Q: What does vdW-DF2 give for Sn<sub>2</sub>GePb<sub>7</sub> (space group R3m)?
A: The density of states within about 0.2 eV of the Fermi level is 0.246 states/eV per atom.

Task: estimate the DFT (PBEsol) result for Cs<sub>2</sub>AuInH<sub>6</sub> (space group Cm).
Answer: density 4.781 g/cm³, mean distance to the nearest neighbour 1.969 Å, lattice constant a 8.831 Å, lattice constant b 8.971 Å, lattice constant c 6.420 Å and β of the conventional cell 127.1 °

Q: What does hybrid DFT (HSE06) give for NbMoRuPt (space group Pmmm)?
A: The density of states within about 0.2 eV of the Fermi level is 0.594 states/eV per atom and the mean Fermi velocity is 6.921 10⁵ m/s.

Q: What does BEEF-vdW give for Rb2MgO2 (space group Ibam)?
A: The formation energy is -1.73 eV/atom.

Task: estimate the hybrid DFT (HSE06) result for SnPb<sub>2</sub>SiO<sub>8</sub> (space group C2/m) (same cell size and shape as SnGe<sub>2</sub>SiO<sub>8</sub>).
Answer: calculated smallest direct gap 3.834 eV

Q: What does rev-vdW-DF2 give for Na<sub>2</sub>SnBr<sub>4</sub> (space group Cmmm)?
A: The formation energy is -1.46 eV/atom.

Q: What does DFT (PBEsol) give for Y<sub>3</sub>TiRu<sub>4</sub> (space group P4/mmm)?
A: The phonon-limited resistivity at 300 K is 9.8 μΩ cm.

Task: estimate the hybrid DFT (HSE06) result for ScMo<sub>5</sub> (space group C2/m).
Answer: volume 16.1 Å³/atom

Q: What does DFT (LDA) give for Mn2FeSi (space group F-43m) (remark: not the ground state; doubtful)?
A: The net magnetic moment is 0.51 μB/atom.

Q: What does evGW@r²SCAN give for Ga<sub>3</sub>BP<sub>4</sub> (space group R3m) (-2% uniaxial deformation along [0001])?
A: The calculated smallest direct gap is 1.708 eV.

Task: estimate the r²SCAN+SOC result for Zr2PdAl3 (space group R-3m).
Answer: formation energy -0.75 eV/atom

Task: estimate the DFT (PBEsol) result for RbNa<sub>2</sub>TaSe<sub>4</sub> (space group I-42m) (P = 4 GPa).
Answer: calculated band gap 1.90 eV

Task: estimate the DFT (LDA) result for GaB<sub>4</sub>As<sub>5</sub> (space group Cm).
Answer: volume 14.8 Å³/atom

Task: estimate the DFT (r2SCAN) result for NbRuSi (space group P-6m2) (same cell size and shape as NbRuGe).
Answer: mean distance to the nearest neighbour 2.598 Å and mean distance from the Si site to its 3 nearest neighbours 2.465 Å

Q: What does r²SCAN+D3(BJ) give for K<sub>2</sub>LuInO<sub>4</sub> (space group P2/m)?
A: The mean electron effective mass is 0.35 m_e.

Task: estimate the DFT (r2SCAN) result for CaAuF<sub>5</sub> (space group P-1) (-1% (001) biaxial strain).
Answer: energy relative to the unstrained cell 0.689 meV/atom and mean in-plane stress, positive in tension -0.660 GPa